{"formula": "gaseous EtCp⁺", "case": "triplet, cation of: ethylcyclopentadienyl radical", "xc": "ωB97M-V//ωB97X-D3(BJ)", "remark": "the singlet is spin-contaminated, so the true gap may differ much; a ground state's spin is unsure", "ΔE_elec(singlet − triplet) [eV]": -0.08}
{"formula": "C_O in an amorphous-Al2O3 stack with TiN(001) electrodes on both sides", "case": "d = 2.1 Å from the electrode's outermost plane, interface 1, 3 Al + 1 Ti coordination, 8.6×10¹³ cm^-2", "xc": "DFT (PBEsol)", "remark": "one site in one model", "number of electrons the electrode gains from the defect, from Bader analysis": -0.77, "carbon Bader charge [e]": -2.37}
{"formula": "the reaction SiF2CH3* → CH3* + SiF2* on Si-terminated hexagonal MoSi2(10-11)", "xc": "rev-vdW-DF2", "remark": "this method missed its lab check", "activation energy from the adsorbed reactant [eV]": 0.47}
{"formula": "amorphous In2O3 containing an O_i defect", "xc": "r2SCAN meta-GGA", "remark": "a learned potential made the glass; not checked against measurements, and a related check on crystals missed", "std. dev. of the charge-state transition level ε(0/-2) over sites [eV]": 0.27, "site-to-site standard deviation of the charge transition level ε(0/-2) relative to the VBM [eV]": 0.31}
{"formula": "dissociation of adsorbed SiCl2CH3 into adsorbed CH3 and SiCl2 on the Si-terminated NiSi2(111) surface", "xc": "harmonic transition-state theory on r²SCAN+rVV10//rev-vdW-DF2", "remark": "the same calculation in rev-vdW-DF2 missed its lab check on barriers", "lg(k_fwd/s⁻¹) at 200 °C": -6.8, "lg(k_fwd/s⁻¹) at 300 °C": -3.5, "lg(k_fwd/s⁻¹) at 400 °C": -1.1, "log10 of the backward rate constant in site⁻¹ s⁻¹ at 300 °C and unit coverages": -1.6}
{"formula": "gaseous ZrCpMe3", "case": "name: (cyclopentadienyl)trimethylzirconium", "xc": "r²SCAN-D4//ωB97X-D3(BJ)", "remark": "not checked against measurements", "first vertical ionization energy [eV]": 8.29, "adiabatic IP [eV]": 7.92, "adiabatic EA [eV]": 0.11, "vertical detachment energy of the anion [eV]": 0.65}
{"formula": "gas-phase reaction SiHCl3 + H2O → SiCl3(OH) + H2", "xc": "CCSD(T)//PBE0-D3(BJ)", "enthalpy change of the reaction at 298 K [kJ/mol]": -95.0}
{"formula": "CH2CCHC* on Ir(111)", "xc": "rev-vdW-DF2", "net atoms-in-molecules (AIM) charge of the adsorbate [e]": -0.54, "work function change upon adsorption at one adsorbate per 1.03 nm² [eV]": -0.62, "highest harmonic vibrational frequency of the adsorbate [cm-1]": 3039}
{"formula": "the gas-phase ion-pair formation e⁻ + ZnH(OSiMe3) → Zn(OSiMe3)⁺ (rearranged) + H⁻ + e⁻", "xc": "B2GP-PLYP-D3(BJ)//ωB97X-D3(BJ)", "remark": "not checked against measurements", "thermochemical threshold Eth(0 K) [eV]": 8.94}
{"formula": "an adatom of W on free-standing monolayer WS2 (2H) under 2% biaxial compression", "xc": "HSE06 hybrid DFT", "remark": "the same atoms are lower as another defect; not checked against measurements", "uncharged-defect formation energy (μ_W from bulk bcc W) [eV]": 6.97, "formation energy of the neutral defect under W-rich conditions [eV]": 6.97, "formation energy of the neutral defect under S-rich conditions [eV]": 9.66}
{"formula": "reaction Mo(N(CH3)2)4(g) + 8/3 NH3(g) → Mo(s) + 10/3 N2(g) + 8 CH4(g)", "xc": "r²SCAN+rVV10//rev-vdW-DF2", "remark": "this method missed its lab check, putting depositions too far uphill", "reaction energy (electronic) [eV]": -3.61, "ΔG at 200 °C with each gas at 1 bar [eV]": -9.33, "ΔG at 300 °C with each gas at 1 bar [eV]": -10.37, "ΔG at 400 °C with each gas at 1 bar [eV]": -11.40}
{"formula": "free-standing (001) slab of polar orthorhombic (Pca21) Hf0.5Zr0.5O2 with 6 cation layers", "case": "polar axis c, Hf and Zr in alternate planes, 1×2 cell, with 2 × (OH⁻ added on the positive face and H⁺ added on the negative face), doped with 2 Gd for Hf and 1 O vacancy per 53 Å² cell, dopants in the outermost cation layer at the polarization's positive face", "xc": "LDA on r²SCAN+rVV10 geometries", "remark": "the same calculation in r2SCAN+rVV10 missed its lab check; includes a lasting rearrangement of the host; the doped film is only metastable with the dopants in the middle", "segregation energy referenced to dopants in the middle of the film (negative when segregation is favored) [eV per Gd]": -0.430}
{"formula": "O vacancy near the a-HfO2/monolayer-WS2 interface", "case": "site in the amorphous HfO2 film, 3.2 Å off interface 1, CN = 3 (Hf)", "xc": "r²SCAN+rVV10", "remark": "one site in one model; a lower structure may be missing; the same calculation in HSE06 missed its lab check", "defect level (+2/+1) above the valence band edge of monolayer WS2 [eV]": 1.37}
{"formula": "amorphous In-Ga-Zn oxide (In:Ga:Zn = 5:1:3)", "case": "Zn atom (bonded to 4 O; 3.58 Å from the defect) at an O vacancy holding one H (charge -1; as H on metal; the missing O was bonded to 2 In, 1 Ga and 1 Zn; nearest metals Ga at 2.0 Å, In at 2.2 Å, In at 2.2 Å, Zn at 2.3 Å and In at 3.4 Å)", "xc": "r2SCAN meta-GGA", "remark": "not checked against measurements; a learned potential made the glass; it may ionize in a larger cell; metals trap two of the electrons, and in HSE06 such forms are almost never as stable as charge +1; without the cell's charged background, about 0.2 eV higher per unit of positive charge; with the core hole its sign may differ", "ΔEB(Zn 1s, initial state) with respect to the pristine-film Zn average [eV]": -0.01, "ΔEB(Zn 1s, initial state) with respect to the same site in the defect-free cell [eV]": -0.04}
{"formula": "a Si vacancy near the interface of pseudomorphic Si0.5Ge0.5 on Si(001)", "case": "0.7 Å into the Si from interface 1, at a site bonded to 1 Ge + 3 Si, Fermi level at the VBM of Si0.5Ge0.5, against Si", "xc": "r2SCAN meta-GGA", "remark": "one site in one model; a nearby site is lower; a lower state of another sort isn't counted; not checked against measurements", "defect formation energy in charge state 0 [eV]": 3.64}
{"formula": "the aqueous cleavage of the Mo-O bond of MoO2(OH)-OMoO2OH (a cluster model of MoO3) by HF", "case": "3 further explicit waters, etchant at 1 mol/L, a path on which the metal first binds the new group", "xc": "LC-ωPBE-D3(BJ)/SMD//B3LYP-D4", "remark": "this method missed its lab check; the metal has fewer neighbors than in many solids, so may react far more easily than its film; the metal may hold too few waters; ωB97M-V's barriers on metals are below measured ones; forms with a further bridge, which can be much lower, were left out", "free energy of activation ΔG_act (25 °C, max. rise from reactants or any prior minimum) [kJ/mol]": 61.6, "log10(k_Eyring/s⁻¹) per bond at 25 °C with 1 mol/L etchant": 2.0}
{"formula": "SnF4 (001)", "case": "reaction Sn* + 4 F* + 4 SiCl4(g) → Sn vacancy + SnCl4(g) + 4 SiFCl3(g) at a top Sn atom (originally bonded to 6 F), 1.65 nm² supercell", "xc": "rev-vdW-DF2//r²SCAN+rVV10", "remark": "r2SCAN+rVV10 missed its lab check on which materials etch", "overall reaction energy per atom removed [eV]": -0.12}
{"formula": "Cu(111) with 1/4 ML of substitutional Ge in the topmost layer", "xc": "r²SCAN+rVV10", "remark": "the added element's arrangement is assumed", "mean d-band energy of surface-layer Cu relative to the Fermi energy [eV]": -2.83}
{"formula": "Si", "case": "migration of the F interstitial, path: the lowest for long-range travel, charge -1", "xc": "r2SCAN meta-GGA", "remark": "this method missed its lab check", "migration volume (positive if pressure raises the barrier) [Å³]": 0.6, "strain derivative of the migration barrier for biaxial strain in the (001) plane (tensile positive) [meV/%]": -4, "minimum strain derivative of the migration barrier over orientations, uniaxial stress along [110] (tensile strain positive) [meV/%]": -41, "largest (most positive) strain coefficient of the migration energy among orientations, under uniaxial tension along [110] [meV/%]": 37}
{"formula": "gas-phase ion-pair formation e⁻ + GaH(NEtMe) → Ga(NEtMe)⁺ + H⁻ + e⁻", "xc": "B2GP-PLYP-D3(BJ)//ωB97X-D3(BJ)", "remark": "not checked against measurements", "thermochemical threshold Eth(0 K) [eV]": 8.08}
{"formula": "rhodium silicide Rh2Si", "sg": "Pnma, #62", "case": "complex of one Rh atom on an Si site and one Si vacancy", "xc": "r2SCAN meta-GGA", "remark": "not checked against measurements", "binding energy (energy released on pairing) for Si vacancy and Rh on Si's site [eV]": 0.10}
{"formula": "gas-phase abstraction Ru(cymene)(chd) + H → Ru(cyclo[C(CH(CH2)(CH3))CHCHC(CH3)CHCH])(chd) + H2", "case": "chd: 1,3-cyclohexadiene, cymene: p-cymene", "xc": "ωB97X-D3(BJ)", "length of the reacting C–H bond in the first reactant [Å]": 1.10, "C-H Mayer BO (reacting bond, reactant 1)": 0.97, "Hirshfeld stockholder charge of the first reactant's ruthenium atom [e]": 0.32, "Hirshfeld partial charge on C at the reaction center of the first reactant [e]": -0.12}
{"formula": "Hf0.5Zr0.5O2:Sn (12.5 cat%) in the monoclinic P21/c phase", "case": "zero external stress, random alloy modelled by one Hf14Zr14Sn4O64 SQS", "xc": "HSE06 hybrid DFT", "remark": "not checked against measurements", "calculated band gap Eg (counting any defect levels) [eV]": 5.20}
{"formula": "gas-phase dissociation AlMe2(CH2tBu)⁺ → AlMe2 + CH2tBu⁺ (rearranged)", "xc": "ωB97M-V//ωB97X-D3(BJ)", "remark": "not checked against measurements", "energy change on dissociation at 0 K [eV]": 1.68}
{"formula": "a-Si3N4 with 4.3 NH2/nm² and 4.3 NH/nm²", "case": "phenol adsorbed, surface cell area 1.16 nm²", "xc": "transition-state theory on r²SCAN+rVV10", "remark": "not checked against measurements; one patch of a glass that a learned potential made; the slab has a lower form", "Arrhenius Ea for molecular desorption at 250 °C [eV]": 1.01, "log10(ν_des / s⁻¹) for desorption of the intact molecule at 250 °C": 17.8, "common logarithm of k_des in s⁻¹ for the molecularly adsorbed species leaving intact at 150 °C": 5.7, "common logarithm of k_des in s⁻¹ for the molecularly adsorbed species leaving intact at 250 °C": 8.0, "common logarithm of k_des in s⁻¹ for the molecularly adsorbed species leaving intact at 350 °C": 9.6, "common logarithm of k_des in s⁻¹ for the molecularly adsorbed species leaving intact at 450 °C": 10.7}
{"formula": "amorphous In-Ga-Zn oxide (In:Ga:Zn = 2:1:2)", "case": "defect-free, quenched sample 1", "xc": "LAK ΔSCF on r²SCAN geometries", "remark": "such values missed their lab check; a learned potential made the glass", "shift of the mean ΔBE (O 1s − In 3d) from its value in crystalline In2O3 [eV]": 0.13, "change in the average O 1s − Ga 2p binding energy difference relative to crystalline β-Ga2O3 [eV]": -0.27, "shift of the mean ΔBE (O 1s − Zn 2p) from its value in crystalline ZnO [eV]": -0.44}
{"formula": "hydroxylated monoclinic ZrO2(-111), with 4.5 bridging OH per nm²", "case": "band of the antisymmetric Mo-O stretch of O bonded to Mo and Zr (2 modes per cell) at the reacting site after the step O-H* + MoO2Cl2 → O-MoO2Cl* + HCl, 1.3 nm² cell", "xc": "rev-vdW-DF2", "remark": "the product may have lower forms", "average length of the stretching bonds [Å]": 1.783}
{"formula": "NCH2CHN adsorbed on Al/Ni-terminated NiAl(110)", "xc": "rev-vdW-DF2", "d_min(N–Al), adsorbate N to surface Al [Å]": 1.91, "d_min(N–Ni), adsorbate N to surface Ni [Å]": 1.95, "d_min(C–Ni), adsorbate C to surface Ni [Å]": 2.24, "d_max(N-C) within the adsorbate [Å]": 1.47, "d_max(C-H) within the adsorbate [Å]": 1.11, "carbon–carbon bond length in the adsorbate [Å]": 1.53}
{"formula": "aqueous reaction H3PO4 + Al(OH)2(OAlF2(H2O))(H2O) → P(O)(OH)2(OAlF2(H2O)) + Al(OH)3(H2O)", "case": "purely implicit solvation in pure water, undissociated molecules at 1 M", "xc": "r²SCAN-D4/SMD//B3LYP-D4", "remark": "checked against only a few measurements", "free-energy change ΔG from reactants to products at 25 °C [kJ/mol]": 7.0}
{"formula": "4H-SiC (space group P6₃mc) in which In replaces 2.78% of the Si atoms (1.3×10²¹ cm⁻³)", "case": "neutral dopant in a periodic supercell, hexagonal site with 4 C neighbors, undoped r2SCAN lattice parameters, 3m site symmetry, without SOC", "xc": "HSE06 on r²SCAN geometries", "remark": "not checked against measurements", "calculated intrinsic band gap of the host material [eV]": 3.137}
{"formula": "4H-SiC", "sg": "P63mc", "case": "Nb on Si's site, on the quasi-cubic site of Si, net spin 1 μB at charge 0 and 2 μB at charge -1", "xc": "r2SCAN meta-GGA", "mass-weighted displacement ΔQ between charge states 0 and -1 [amu^½ Å]": 1.35, "maximum ionic displacement between the 0 and -1 charge states [Å]": 0.12}
{"formula": "palladium hydride PdH", "sg": "Fm-3m, #225", "case": "after r2SCAN structural relaxation", "xc": "PBEsol + Boltzmann transport with a constant relaxation time", "remark": "the same calculation in r2SCAN missed its lab check on Hall coefficients for a constant mean free path; the lattice has imaginary phonons at 295 K in one or more functionals", "ordinary Hall coefficient for ωcτ ≪ 1 at 295 K (RH < 0 for electrons) [×10⁻¹⁰ m³/C]": -0.787}